DFT results

[r2SCAN+rVV10] AlN(0001), with NH2 on three in four of the top Al atoms and NH3 on the rest, reaction N-H* + MoO2Br2 → N-MoO2Br* + HBr, 1.00 nm² cell (remark: this method missed its lab check on barriers; the polar slab has an unscreened field): transition-state level, with the zero of energy at the separated reactants = -0.25 eV
[r2SCAN+rVV10] a-SiO2 (4.1 OH/nm²), reaction [CHO2]* + Ru(tmm)(CO)3 → [CHO2]Ru(tmm)(CO)2* + CO (Ru(tmm)(CO)3 = tricarbonyl(trimethylenemethane)ruthenium) at a full inhibitor layer of HCOOH (bound by HCOOH + OH* → CHO2* + H2O; 4.1 per nm²), less one molecule per cell,, cell footprint 1.45 nm² (remark: not checked against measurements; an unconfirmed saddle; one patch of a glass that a learned potential made; the slab has a lower form): transition-state level, with the zero of energy at the separated reactants = 1.17 eV, Ea from the adsorbed state = 1.76 eV